Computed values

Compound & Symmetry & Case & Theory & Remark & Result \\
\hline
Al₂MoO₉Sr₃ & P3̄m1, no. 164 & neutral vacant O site (VO) (next to 1 Al and 1 Mo), 45-atom simulation cell, with respect to the elemental phases & DFT-PBEsol & - & formation enthalpy 5.0 eV \\
IrPd₁₀Zn₅ & Immm, no. 71 & - & PET-MAD-S 1.6 (machine-learned potential) & - & VRH shear modulus G 46.18 GPa; polycrystalline Young's modulus (Hill) 125.8 GPa; maximum zone-centre phonon frequency ω_max of the modelled cell 229.4 cm^-1; VRH Poisson's ratio 0.361; longitudinal wave speed c_L in a polycrystal 4.301 km/s; S-wave velocity of the polycrystalline material 2.003 km/s \\
BaCuSb & P63/mmc & Sn substituting for Sb, 1 in 8 & DFT-r2SCAN & doubtful & net μ_spin per cell 0.333 μ_B; highest spin magnetic moment among all atomic sites 0.037 μ_B \\
Ta2W3S8Se2 & Cm & sheet, 1 layer & DFT-r2SCAN & doubtful: it includes the strain energy of another functional's geometry & formation energy from the elements -1.0 eV per atom \\